First-principles data

[r2SCAN] intermetallic HfNi6Al (Amm2): formation energy = -0.44 eV per atom
[RPA@r2SCAN] MgSc2SiO6 (P-6m2): formation energy = -3.22 eV per atom
[HSE06+D3(BJ)] SiCN2 (Pmn2_1) (remark: doubtful: it includes the strain energy of another functional's geometry): formation energy = -0.13 eV per atom
[r2SCAN+D3(BJ)] C4H8N10O8 (P-1): formation energy = -0.12 eV per atom